Computed values

rock-salt GaN co-doped with 16.7 at.% Ca and 16.7 at.% Hf (cation basis), cell and ions relaxed to zero stress, single Ga$_{32}$Ca$_8$Hf$_8$N$_{48}$ SQS cell | r²SCAN+rVV10 | ECN(Ga) 4.1 | mean Ga bond length 2.012 Å | ECN(Hf) 5.5 | mean Hf bond length 2.179 Å | ECN(Ca) 5.5 | mean Ca bond length 2.420 Å
wurtzite Ga$_{0.75}$Sc$_{0.25}$N with 12.5% Y on the cation sublattice, cell and ions relaxed to zero stress, single Ga$_{30}$Sc$_{12}$Y$_6$N$_{48}$ SQS cell | r²SCAN+rVV10 | ECN(Ga) 4.0 | mean Ga bond length 1.965 Å | ECN(Y) 4.1 | mean Y bond length 2.225 Å | ECN(Sc) 4.0 | mean Sc bond length 2.090 Å
(Gd,Ga):Hf$_{0.5}$Zr$_{0.5}$O$_2$, tetragonal P42/nmc, 3.12% Gd plus 3.12% Ga cation-site substitution with compensating vacancies on 1.56% of O sites, cell and ions relaxed to zero stress, single Hf$_{15}$Zr$_{15}$GdGaO$_{63}$ SQS cell | r²SCAN+rVV10 (remark: the tetragonal cell is distorted, and is tetragonal only on average) | ECN(Ga) 4.0 | mean Ga bond length 1.876 Å | ECN(O) 3.2 | mean O bond length 2.132 Å
layered hexagonal GaN doped with 25 cat% Gd, held flat, cell and ions relaxed to zero stress, single Ga$_{36}$Gd$_{12}$N$_{48}$ SQS cell | r²SCAN+rVV10 | ECN(Ga) 3.5 | mean Ga bond length 1.967 Å | ECN(Gd) 4.6 | mean Gd bond length 2.281 Å | ECN(N) 3.3 | mean N bond length 2.009 Å